First-principles data

PBEsol gives PbTeO3 (P21/m) (uniaxial [010] strain of +2%, laterally clamped) a direction-averaged hole mass m_h (harmonic mean) of 1.236 m_e. PBEsol gives FeCoB2 (P21/m) (remark: doubtful: it includes the strain energy of another functional's geometry) an enthalpy of formation of -0.42 eV atom⁻¹. PBE0 predicts that SrAl2SnO6 (R32) has a computed lowest direct band-gap energy E_dir of 2.848 eV. PBEsol predicts that Sc2NbVAl4Sb4 (C222) has a lattice parameter along the a axis of 9.114 angstrom, a b-axis lattice constant of 9.384 angstrom, a unit cell dimension c of 5.321 angstrom, a mass per unit volume of 6.048 g cm⁻³ and a mean NN distance of 2.776 angstrom.